1. Co (P6_3/mmc), [-12-10] step (for a miscut toward (0001)) on the (10-11) surface, unreconstructed, terrace ending in a close pair of planes, one layer high, from the vicinal (30-34) surface with terraces 14.5 Å wide, second lowest-energy edge termination in PBEsol, whose least coordinated atom is Co with 7 neighbours, mean over the Co atoms with 8 neighbours within 2.92 Å: PBEsol displacement Δz from the ideal bulk site along the outward normal of the vicinal surface -0.04 Å, mean bond-length relaxation (d − d_bulk)/d_bulk -0.8 %, centre of the occupied d band (ε_d − E_F) -2.00 eV, on-site magnetic moment m 1.77 Bohr magnetons